r2SCAN meta-GGA gives a neutral H interstitial in Ti3Nb2 (I4/mmm) (25-atom cell, Nb-rich) a defect formation enthalpy ΔHf of -0.62 eV. r2SCAN+SOC gives neutral scandium on the antimony site (Sc_{Sb}) in Sc3C2Sb (No. 194) (36-atom supercell, referenced to the pure elements) (remark: doubtful: it includes the strain energy of another functional's geometry) a defect formation enthalpy ΔHf of 0.96 eV. PET-OMat-S (machine-learned potential) predicts that a neutral vacant palladium site (Va_{Pd}) (site 3 of 4) in ScCr2Pd9 (No. 123) (48-atom supercell, referenced to the pure elements) (remark: not the ground state) has a defect formation enthalpy ΔHf of 1.63 eV. HSE06 hybrid DFT gives a neutral Zn interstitial in CdZnSe2 (C2) (36-atom cell, from the pure elements) (remark: doubtful: it includes the strain energy of another functional's geometry) a defect formation enthalpy ΔHf of 2.53 eV. r2SCAN+rVV10 gives a neutral Y vacancy in YSc2In3N6 (P4/mmm) (48-atom cell, from the pure elements) (remark: doubtful) a defect formation enthalpy ΔHf of 9.84 eV. DFT-LDA predicts that neutral antimony on the indium site (Sb_{In}) in Ca3InNSb2 (No. 71) (35-atom supercell, referenced to the pure elements) (remark: doubtful: it includes the strain energy of another functional's geometry) has a defect formation enthalpy ΔHf of 0.31 eV. DFT-LDA predicts that a neutral vacant zirconium site (Va_{Zr}) in Zr2Sn (No. 140) (supercell of 24 atoms, under zirconium-rich conditions) (remark: doubtful: it includes the strain energy of another functional's geometry) has a defect formation enthalpy ΔHf of 3.56 eV. r2SCAN meta-GGA gives a neutral Mg-on-Co antisite in Mg2RuCoSb2 (C2/c) (24-atom cell, from the pure elements) (remark: doubtful: it includes the strain energy of another functional's geometry) a defect formation enthalpy ΔHf of 0.44 eV. vdW-DF3-opt2 gives a neutral vacant palladium site (Va_{Pd}) in Mg4IrPdGe2 (No. 187) (32-atom supercell, referenced to the pure elements) (remark: doubtful: it includes the strain energy of another functional's geometry) a defect formation enthalpy ΔHf of 2.58 eV. SevenNet-l3i5 (machine-learned potential) predicts that a neutral vacant phosphorus site (Va_{P}) (site 3 of 5) in Ba2P7Br (No. 11) (40-atom supercell, referenced to the pure elements) has a defect formation enthalpy ΔHf of 1.44 eV. DFT (PBEsol) gives neutral interstitial hydrogen (H_{i}) in SrIrSi (No. 129) (24-atom supercell, referenced to the pure elements) a defect formation enthalpy ΔHf of -0.59 eV. r2SCAN meta-GGA gives a neutral Se vacancy in Sr3SeTe2 (P-3m1) (24-atom cell, from the pure elements) a defect formation enthalpy ΔHf of 5.18 eV.